First-principles data

With PBEsol + defect scattering theory, we obtain for the vacancy-N pair (Vac_Al–Nᵢ) in tetragonal vanadium trialuminide (Al₃V) in No. 139 (Al(4d) vacancy, DO22 structure) (remark: not checked against measurements; only the initial slope, as a whole at.% may add far less) an average residual resistivity per at.% over crystal directions, dilute limit of 132 μΩ cm per at.%.

Calculations on the defect formed when N substituted on the Nb site rearranges in cubic triniobium aluminide (Nb₃Al) in No. 223 with RPBE + defect scattering theory (remark: not checked against measurements; the lattice has imaginary phonons in one or more functionals; may not be converged with the cell's size; a host atom left its site as it relaxed; may depend on the cell's size) yield a residual resistivity per atomic percent in the dilute limit of 62.5 μΩ cm per at.%.

With PBEsol + defect scattering theory, we obtain for the vacancy-F pair (V_Cu–Fᵢ) in monoclinic CuAl in No. 12 (V_Cu on Wyckoff 4i with nearest neighbor Al at 2.49 Å, β = 125°) (remark: not checked against measurements) an average residual resistivity per at.% over crystal directions, dilute limit of 11.7 μΩ cm per at.%.

With PBEsol + defect scattering theory, we obtain for the vacancy-Ti pair (V_Co–Tiᵢ) in cubic cobalt disilicide (CoSi₂) in No. 225 (in a hole beside the vacant site) (remark: not checked against measurements; probably only metastable against splitting into two defects) a residual resistivity per atomic percent in the dilute limit of 16.0 μΩ cm per at.%.

Calculations on the rearranged defect that replaces one Al with N in cubic lithium aluminide (LiAl) in No. 227 with PBEsol + defect scattering theory (remark: not checked against measurements) yield a residual resistivity per atomic percent in the dilute limit of 138 μΩ cm per at.%.

Calculations on interstitial N next to a vacancy of Zr in ZrSi2 in Cmcm with r2SCAN + defect scattering theory (remark: not checked against measurements) yield an average residual resistivity per at.% over crystal directions, dilute limit of 80.2 μΩ cm per at.%, a Δρ0,a/c in the dilute limit of 57.1 μΩ cm per at.%, a Δρ0,b/c in the dilute limit of 126 μΩ cm per at.% and a dilute-limit defect resistivity per at.% for current along c of 57.8 μΩ cm per at.%.

Calculations on the vacancy-O pair (V_Zr–Oᵢ) in tetragonal dizirconium silicide (Zr₂Si) in No. 140 with LAK + defect scattering theory (remark: not checked against measurements) yield an average residual resistivity per at.% over crystal directions, dilute limit of 85.1 μΩ cm per at.%.

Calculations on the vacancy-O pair (V_Ti–Oᵢ) in orthorhombic titanium monosilicide (TiSi) in No. 62 with LAK + defect scattering theory (remark: not checked against measurements; only the initial slope, as a whole at.% may add far less) yield an average residual resistivity per at.% over crystal directions, dilute limit of 119 μΩ cm per at.%.

With r2SCAN + defect scattering theory, we obtain for N at a vacancy of Pt near Pt on Al's site in trigonal Pt₂Al₃ in No. 164 (on one Al 2d site) (remark: not checked against measurements) an average residual resistivity per at.% over crystal directions, dilute limit of 54.0 μΩ cm per at.%, a Δρ0,a/c in the dilute limit of 38.6 μΩ cm per at.% and a dilute-limit defect resistivity per at.% for current along c of 84.7 μΩ cm per at.%.

Calculations on interstitial N next to a vacancy of Ta in Ta2Si in I4/mcm with r2SCAN + defect scattering theory (remark: not checked against measurements; spin-orbit coupling would change it) yield an average residual resistivity per at.% over crystal directions, dilute limit of 69.9 μΩ cm per at.%, a Δρ0,a/c in the dilute limit of 78.9 μΩ cm per at.% and a dilute-limit defect resistivity per at.% for current along c of 51.9 μΩ cm per at.%.

With RPBE + defect scattering theory, we obtain for O at a vacancy of Au near Au on Al's site in monoclinic AuAl in No. 11 (replacing one 2e Al atom whose nearest neighbor is Au at 2.59 Å, cell with β = 92°) (remark: not checked against measurements) an average residual resistivity per at.% over crystal directions, dilute limit of 23.9 μΩ cm per at.%.

Calculations on the vacancy-O pair (V_Ru–Oᵢ) in cubic ruthenium aluminide (RuAl) in No. 221 (in a hole beside the vacant site) with RPBE + defect scattering theory (remark: not checked against measurements) yield a residual resistivity per atomic percent in the dilute limit of 10.8 μΩ cm per at.%.

Calculations on the vacancy-N pair (V_Cu–Nᵢ) in tetragonal copper dialuminide (CuAl₂) in No. 140 with LAK + defect scattering theory (remark: not checked against measurements) yield an average residual resistivity per at.% over crystal directions, dilute limit of 13.3 μΩ cm per at.%.

With PBEsol + defect scattering theory, we obtain for the vacancy-H pair (V_Sc–Hᵢ) in cubic scandium trialuminide (Al₃Sc) in No. 221 (in a hole beside the vacant site) (remark: not checked against measurements) a residual resistivity per atomic percent in the dilute limit of 12.9 μΩ cm per at.%.

Calculations on the vacancy-N pair (V_Al–Nᵢ) in tetragonal zirconium trialuminide (Al₃Zr) in No. 139 (Al vacancy on Wyckoff position 4e, D023 type) with LAK + defect scattering theory (remark: not checked against measurements) yield an average residual resistivity per at.% over crystal directions, dilute limit of 39.4 μΩ cm per at.%.